Simulation summary

PBEsol predicts that ordered Sn0.5Si0.25Ge0.25 [#44] has a bulk modulus B of 56 GPa.
r2SCAN gives TlAgTe [#62] a minimum optical phonon frequency ω_min at the Γ point (imaginary modes negative) of 21.61 cm⁻¹.
PBEsol predicts that Al2Zn2Sr [#69] has a density of states N(E) averaged over approximately EF ± 0.4 eV of 0.387 states/eV per atom.
HSE06 predicts that InZn2N [#166] has a mean atomic volume of 15 Å³/atom.
PBEsol gives ordered CdSe0.5Te0.5 [#156] a mean atomic volume of 31 Å³/atom.
HSE12s+SOC gives Sn2Pb3Se5 [#71] (remark: doubtful: the gap is so narrow that the bands may be crossed or inverted) a calculated band gap of 0.1 eV.
PBEsol predicts that GaNiGe [#129] has a bulk resistivity × MFP, basal plane of 10.62 10⁻¹⁶ Ω m², a ρλ figure of merit for c-axis transport of 12.39 10⁻¹⁶ Ω m², a Poisson's ratio (Hill) of 0.290, a polycrystalline longitudinal sound velocity of 4.954 km s⁻¹, a transverse elastic wave velocity in the polycrystal of 2.692 km s⁻¹ and a Debye temperature ΘD from the average sound velocity of 368.0 K.
r2SCAN+rVV10 gives Ti5Co [P4/mmm] a mean atomic volume of 16 Å³/atom.